Calculated properties

formula; case; theory; remark; result
Si(110), with one H on each top Si atom; etch step (*Si)(*SiH)2SiF + F(g) → (*SiH)2SiF2 + *Si• (F• breaking the Si-Si back bond), 1.25 nm² cell; HSE06-D3(BJ)//r2SCAN+rVV10 with a ωB97M-V cluster correction; not checked against measurements; E(product) − E(separated reactants) -3.60 eV
elementary step CC(O)CHC(C)O* → CCCHC(C)O* + O* on the Al/Cu-terminated η2-CuAl(001) surface, with cell axes ordered b < c < a; -; optB88-vdW//rev-vdW-DF2; "not checked against measurements; the surface itself rearranges"; reaction energy at infinite separation of the adsorbed species -1.11 eV